First-principles data

When Sr₂ZrO₂S₂ (I4/mmm, No. 139) is calculated with mBJ, the strong-absorption edge at α = 10 × 10⁴ cm⁻¹ is 3.778 eV, the 589 nm reflectivity is 14.88 %, the 589 nm refractive index is 2.256, the 589 nm extinction coefficient is 0.000, the 193 nm refractive index is 2.584 and the 193 nm extinction coefficient is 1.180.
We ran DFT-r2SCAN on Ru7Al (P-6m2) and found that its density of states within about 0.2 eV of the Fermi energy is 0.759 states/eV per atom.
We ran DFT-PBEsol on Na6CrS4 (P63mc) and found that its net magnetization is 0.36 μB/atom.
We ran DFT-r2SCAN on TaVSi₃C₅ (Cm, No. 8) and found that its formation energy is -0.06 eV atom⁻¹.
When Fe₃Mo (Pm3̄n, No. 223) is calculated with PET-OMat-S (machine-learned potential), the longitudinal wave speed c_L in a polycrystal is 5.988 km/s, the transverse elastic wave velocity in the polycrystal is 3.158 km/s and the Θ_D (elastic) is 453.0 K.
We ran DFT-r2SCAN on VAu2 (Cmcm) (+3.6% biaxial strain in the (010) plane, other dimensions held) and found that its net magnetization is 0.00 μB/atom.
When CdZn₅S₆ (R3, No. 146) is calculated with DFT-HSE06, the theoretical min. direct gap is 3.095 eV.
We ran DFT-HSE06 on Sn₂SeTe (Pmn2₁, No. 31) (ε = +2.4% along [100], all other strain components zero) and found that its theoretical min. direct gap is 1.150 eV.
When HfPdAgAl (F4̄3m, No. 216) is calculated with DFT (LDA), the formation energy is -0.52 eV atom⁻¹.
We ran DFT-PBEsol on Li₃ClI₂ (Imm2, No. 44) and found that its length of lattice vector a is 4.309 Å, its unit-cell parameter b is 13.00 Å, its c-axis length is 5.954 Å, its crystallographic density D_x is 3.087 g cm⁻³ and its average nearest-neighbour interatomic distance is 2.504 Å.
When CdZn₄S₂Se₃ (Imm2, No. 44) (-1% (100) biaxial strain) is calculated with PET-OMat-S (machine-learned potential), the mean atomic volume is 23.1 Å^3/atom.
When Ti₃Ru₂Cu (P4/mmm, No. 123) (+1.6% uniaxial deformation along [001]) is calculated with DFT-r2SCAN, the density of states within about 0.2 eV of the Fermi energy is 0.653 states/eV per atom, the strain energy per atom is 1.764 meV atom⁻¹ and the uniaxial stress (+ tensile, − compressive) is 2.791 GPa.
We ran DFT-PBEsol on Pb3SnSe3Te (Amm2) (-1% biaxial strain in the (001) plane) and found that its mean atomic volume is 28.7 Å^3/atom.
When SnCdO2 (P21/m) is calculated with DFT-r2SCAN, the formation energy is -1.25 eV atom⁻¹.
We ran DFT-PBEsol on Sr₃RuFe₂Se₉ (P3̄m1, No. 164) (remark: doubtful) and found that its net magnetization is 0.33 μB/atom.
We ran DFT-PBEsol on InGa₃PAs₃ (Pmm2, No. 25) and found that its theoretical VBM–CBM gap is 0.29 eV.
We ran PET-OMat-S (machine-learned potential) on Mn₂W₇ (P3̄m1, No. 164) (remark: without LO-TO splitting) and found that its highest phonon wavenumber at q = 0 (without LO–TO splitting) is 208 cm⁻¹.
We ran rVV10 on C28H30O2S2 (P-1) (at 3 GPa) (remark: doubtful: the cell isn't fully relaxed) and found that its theoretical min. direct gap is 0.561 eV.
We ran DFT-r2SCAN on Ta₄Ru₅Al (P4/mmm, No. 123) and found that its formation energy is -0.50 eV atom⁻¹.
When Ca₂Si₃O₈ (C2/m, No. 12) (+1% (001) biaxial strain) is calculated with HSE06+BSE, the 589 nm reflectivity is 8.650 % and the 589 nm refractive index is 1.833.
We ran PET-OMAD-S (machine-learned potential) on Al₃In₃P₂As₃Sb (Pmm2, No. 25) and found that its mean atomic volume is 25.4 Å^3/atom.
We ran DFT-PBEsol on Ni₈CuAu₃ (P6̄m2, No. 187) and found that its mean atomic volume is 12.4 Å^3/atom.
We ran DFT-PBEsol on LaNiRhSn₂ (P4/nmm, No. 129) (-4.5% (001) biaxial strain) and found that its strain energy per atom is 40.11 meV atom⁻¹ and its average of the two in-plane principal stresses (tension taken as positive) is -6.690 GPa.
We ran DFT-r2SCAN on Nb2CrFe3 (P63/mmc) (remark: doubtful) and found that its density of states within about 0.4 eV of the Fermi energy is 0.964 states/eV per atom, its spin polarisation near the Fermi level is -0.63 % and its largest atomic spin magnetic moment is 2.451 μ_B.
When Cd₆Co (R3̄, No. 148) is calculated with HSE12s, the density of states within about 0.2 eV of the Fermi energy is 0.332 states/eV per atom and the largest atomic spin magnetic moment is 2.102 μ_B.
When PInO₃ (Pnma, No. 62) is calculated with SevenNet-l3i5 (machine-learned potential), the minimum optical phonon frequency ω_min at the Γ point (imaginary modes negative) is 61.85 cm⁻¹.
We ran WC on NiMoH₆ (R3̄m, No. 166) and found that its density of states within about 0.2 eV of the Fermi energy is 0.348 states/eV per atom.
When TiMnIr6 (P-6m2) is calculated with OFR2 (remark: doubtful), the formation energy is -0.43 eV atom⁻¹.
When KBe₄As₃ (P4/mmm, No. 123) is calculated with DFT (LDA), the single-crystal elastic constant C33 is 79.55 GPa, the single-crystal elastic constant C44 is 24.68 GPa, the polycrystalline Poisson's ratio ν (Hill average) is 0.241, the longitudinal wave speed c_L in a polycrystal is 5.061 km/s, the transverse elastic wave velocity in the polycrystal is 2.956 km/s and the Θ_D (elastic) is 384.2 K.
When Ni₃CuInBi (P6̄m2, No. 187) is calculated with DFT (LDA), the formation energy is 0.13 eV atom⁻¹.
We ran DFT-r2SCAN on Ni₂CoAl₅ (Imm2, No. 44) and found that its density of states within about 0.2 eV of the Fermi energy is 0.326 states/eV per atom.
We ran rigid-ion Morse (force field) on Ca2ZnO3 (P-3m1) and found that its mean atomic volume is 12.1 Å^3/atom.